Calculated properties

gas-phase reaction Zr(NMe2)4 + H2S → Zr(NMe2)3(SH) + HNMe2
functional: r2SCAN-D4//PBE0-D3(BJ)
remark: not checked against measurements
ΔrH(298 K): -48.8 kJ mol⁻¹

gas-phase reaction between MoOF$_{4}$ and H$_{2}$ yielding the addition product MoH(OH)F$_{4}$
functional: CCSD(T)//ωB97X-D3(BJ)
remark: not checked against measurements
reaction enthalpy ΔH$_{r}$ (298 K): 136.8 kJ mol⁻¹